Computed values

## ordered Mg0.5Zn0.5Ag in Fm-3m, (1 0 0) facet, top layer 2 Ag, then MgZn
DFT (r2SCAN) results
work function: 4.17 eV

## β-osmium tetraphosphide in P-1, (2 2 -1) facet, top layer 2 P, then Os3P8
DFT (r2SCAN) results
surface relaxation Δz of the outer P atoms (relative to the slab center, outward positive): 0.05 angstrom

## SnCsSe3 in P-1, substitutional S impurity at the Se site, 2i, frac. coords. 0.23 0.7 0.21, growth conditions minimizing the defect's E_form
r2SCAN+rVV10 with HSE06 band edges results
formation energy with the Fermi level at midgap: 0.05 eV

## Ru3Mo in P-6m2, dilute Mn impurity
DFT (r2SCAN) results
remark: it replaces Mo; with a chemical potential of 0.0 eV for the replaced atom
ΔH_sol (elemental solute reference): -0.18 eV

## skutterudite iridium triphosphide
DFT (r2SCAN) results
calculated direct band gap: 0.61 eV
calculated E_g^SOC: 0.37 eV

## MgSnP2 in I-42d, C on P's site, in the growth that favours it most
r2SCAN with HSE06 band edges results
remark: further charges may be stable
defect formation energy at the valence band maximum (q = +2): 3.96 eV
defect formation energy at the valence band maximum (q = 0): 3.46 eV
defect formation energy at the valence band maximum (q = -1): 3.80 eV

## K2Na4Be2O5 in P42/mnm, Al on Be's site, in the growth that favours it most
r2SCAN with HSE06 band edges results
formation energy with the Fermi level at midgap: 1.17 eV

## CdI2-type hafnium diselenide, substitutional F impurity at the Se site, optimal growth conditions for forming the defect
r2SCAN+rVV10 with HSE06 band edges results
formation energy with the Fermi level at midgap: 0.52 eV

## Ba2Zr7O16 in R-3, Dy on Ba's site, in the growth that favours it most
r2SCAN with HSE06 band edges results
formation energy with the Fermi level at midgap: -1.83 eV

## clinopyroxene ZnSiO3 in C2/c, Si on Zn's site, site 4e at 0 0.77 0.25
r2SCAN with HSE06 band edges results
remark: further charges may be stable
E(+2/+1) - E_VBM: 4.69 eV
E_CBM - E(+2/+1): 0.86 eV
E(+1/0) - E_VBM: 4.69 eV
E_CBM - E(+1/0): 0.85 eV

## MgAsS3 in C2/m
r2SCAN+rVV10 results
lattice strain on going from bulk to free-standing monolayer: 0.0 %
center-to-center distance between adjacent layers in the bulk: 6.57 angstrom
minimum interatomic separation between neighbouring layers: 3.72 angstrom

## calcium ferrite-type CaAl2O4 in Pnma, (101) surface, ending in O (out of AlO) over half a plane of O, Al (out of AlO) and Ca
DFT (r2SCAN) results
energy of occupied surface states above the valence band maximum: 1.58 eV
unoccupied surface-state depth (E_c − E_ss): 0.38 eV
half the trace of the surface stress tensor (tensile positive): 0.9 N/m